{"compound": "β-silicon nitride", "space_group": "P6_3/m, #176", "system": "pair made of a H interstitial and a C substitutional on Si, charge -3, C1 symmetry, local vibrational mode: the 3rd highest of 3 found about its light atoms, a bend or wag of H across its bond to C", "method": "r²SCAN", "remark": "further local modes may be missing", "harmonic frequency [cm-1]": 1269, "ω_harm (¹²C → ¹³C at the defect's C) [cm-1]": 1266, "harmonic LVM frequency for ¹⁵N instead of ¹⁴N at one nitrogen located 1.53 Å from the defect carbon [cm-1]": 1266}
{"compound": "c-silicon", "system": "pair made of a C interstitial and substitutional C, charge 0, D2d symmetry, local vibrational mode: the 2nd highest of 3, 2-fold degenerate", "method": "HSE06 at r2SCAN's lattice", "remark": "the ground state's spin is unsure", "harmonic vibrational frequency (64-site supercell, single k-point) [cm-1]": 759}
{"compound": "low quartz (silica)", "system": "pair made of a B substitutional on Si and an Al substitutional on Si, charge -1, C1 symmetry, local vibrational mode: the only one, in a phonon gap", "method": "PBEsol at r2SCAN's lattice", "remark": "its lab check passed, but had no case like this; may lie within the host's longitudinal optical band", "harmonic frequency [cm-1]": 854}
{"compound": "gaseous AuI2⁻", "system": "singlet, anion of: gold diiodide", "method": "ωB97X-D3(BJ)", "vibrational wavenumber in the harmonic approximation (mode 1 out of 4, lowest first) [cm-1]": 54, "vibrational wavenumber in the harmonic approximation (mode 2 out of 4, lowest first) [cm-1]": 54, "vibrational wavenumber in the harmonic approximation (mode 3 out of 4, lowest first) [cm-1]": 158, "vibrational wavenumber in the harmonic approximation (mode 4 out of 4, lowest first) [cm-1]": 217}
{"compound": "4H-SiC", "space_group": "P63mc", "system": "B on C's site next to interstitial H, 4H polytype, charge 0, Cs symmetry, local vibrational mode: the highest of 2, mainly a stretch of B-H", "method": "r²SCAN", "harmonic frequency [cm-1]": 2582, "ω_harm (defect H → D) [cm-1]": 1902, "harmonic LVM frequency for ¹⁰B instead of ¹¹B at the defect B site [cm-1]": 2592}
{"compound": "InGaZnO4", "space_group": "P2/m", "system": "Si on Ga's site next to interstitial O, Ga and Zn ordered in rows, charge +1, C1 but nearly Cs symmetry, local vibrational mode: the highest of 4, mainly a stretch of O-O", "method": "PBEsol at r2SCAN's lattice", "remark": "its lab check passed, but had no case like this", "harmonic frequency [cm-1]": 988}
{"compound": "hydroxylated (-111)-oriented monoclinic HfO2 surface with 2.3 × 10¹⁴ terminal and 2.3 × 10¹⁴ bridging OH per cm²", "system": "band of the O-H stretch of OH bonded to Hf (one mode per cell) at the reacting site before the step O-H* + HfCl4 → O-HfCl3* + HCl, cell covering 1.3 square nanometres", "method": "r2SCAN+rVV10", "remark": "such values missed their lab check in r2SCAN+rVV10", "harmonic vibrational frequency [cm-1]": 3811, "band position with Morse anharmonic correction [cm-1]": 3625, "harmonic vibrational frequency upon H-to-D isotopic substitution [cm-1]": 2774}
{"compound": "monoclinic gallium oxide", "system": "pair made of an O self-interstitial and an O self-interstitial, charge +2, at a 3-fold site of O, C1 symmetry, local vibrational mode: the highest of 2, shared by the defect's O and O", "method": "PBEsol at r2SCAN's lattice", "remark": "its lab check passed, but had no case like this", "harmonic frequency [cm-1]": 962}
{"compound": "hydroxylated α-Al2O3(0001) with a bridging OH density of 15.3 nm⁻²", "system": "band of the O-H stretch of hydrogen-bonded OH bonded to two Al (the highest in wavenumber of 3 such; one mode per cell) at the reacting site after the step O-H* + MoF6 → O-MoF5* + HF, cell covering 1.4 square nanometres", "method": "rev-vdW-DF2", "remark": "such values missed their lab check in r2SCAN+rVV10; the product may have lower forms", "harmonic vibrational frequency [cm-1]": 3692}
{"compound": "Ge(110) slab with H atoms on the remaining surface sites", "system": "band of the antisymmetric Si-H stretch of SiH3 bonded to Ge (2 modes per cell) at the reacting site after the step SiH4(g) → SiH3* + H* (at two bonded surface atoms (bare Ge and bare Ge)), cell covering 1.4 square nanometres", "method": "GGA-PBEsol", "remark": "the product may have lower forms", "harmonic band position averaged over modes with intensities as weights [cm-1]": 2148}
{"compound": "AlN(10-10) with all Al on-top sites singly occupied by NH2 and all N on-top sites by H", "system": "band of the wag of NH2 bonded to Al (one mode per cell) at the reacting site after the step N-H* + HfCl4 → N-HfCl3* + HCl, cell covering 0.9 square nanometres", "method": "rev-vdW-DF2", "remark": "the product may have lower forms; less sure, as it couples to atoms that were held", "harmonic vibrational frequency [cm-1]": 483}
{"compound": "gaseous SCl2⁺", "system": "doublet, cation of: sulfur dichloride", "method": "ωB97X-D3(BJ)", "vibrational wavenumber in the harmonic approximation (mode 1 out of 3, lowest first) [cm-1]": 245, "vibrational wavenumber in the harmonic approximation (mode 2 out of 3, lowest first) [cm-1]": 625, "vibrational wavenumber in the harmonic approximation (mode 3 out of 3, lowest first) [cm-1]": 647}